crystal, symmetry, case, theory, remark, result
TiV3O8, P2/m, -0.75% biaxial strain in the (001) plane, GGA-PBEsol, -, cell parameter a 4.519 angstrom; unit-cell edge length b 2.822 angstrom; unit cell dimension c 9.210 angstrom; mass per unit volume 4.647 g/cm3; mean nearest-neighbour distance 1.899 angstrom; shortest V–neighbor distance in the first coordination shell 1.879 angstrom
IrPdGe2, P21, -, r²SCAN, doubtful: it includes the strain energy of another functional's geometry, formation enthalpy -0.19 eV/atom
ordered Mg0.25Zn0.75Te, Amm2, "(001) biaxial strain, ε = +1.5%", GGA-PBEsol, -, E_strain 1.893 meV per atom; mean in-plane stress σ∥ (positive = tensile) 0.867 GPa
In2AlAs2Sb, Imm2, -, PET-OMat-S (machine-learned potential), -, Debye temperature ΘD from the average sound velocity 245.5 K